Computed values

| crystal | symmetry | system | theory | remark | result | experiment |
|---|---|---|---|---|---|---|
| B1 KCl | - | - | SevenNet-0 (machine-learned potential) | - | bulk elastic modulus 13 GPa | bulk modulus 17.5 GPa (rocksalt, 298 K, isothermal, from compiled compressibilities) |
| CoAsO3 | R3c, #161 | - | GGA-PBEsol | - | heat of formation -1.03 eV atom⁻¹ | - |
| MgHgZnO3 | P3m1, #156 | - | SevenNet-l3i5 (machine-learned potential) | without LO-TO splitting | highest optical phonon frequency at Γ 487 cm^-1 | - |
| La5YO9 | R3, #146 | - | DFT-LDA | - | theoretical Eg^dir 3.908 eV | - |
| B1-MoN | Fm-3m, #225 | - | GGA-PBE | - | electronic density of states near the Fermi level (within about 0.2 eV) 0.861 states/eV per atom; average electron speed at the Fermi level 5.909 10⁵ m/s | - |
| Mg6ZnS7 | R-3m, #166 | -1% uniaxial strain along [0001] | r²SCAN+D3(BJ) | - | reciprocal of the direction-averaged inverse hole effective mass 1.016 m₀ | - |
| RuTl2 | I41/amd, #141 | - | PET-OMat-S (machine-learned potential) | - | lowest optical phonon frequency at Γ (imaginary shown as negative) -27.01 cm^-1 | - |
| HfZr3Si2Ge2 | Pm, #6 | - | GGA-PBE | - | electronic density of states near the Fermi level (within about 0.2 eV) 0.231 states/eV per atom | - |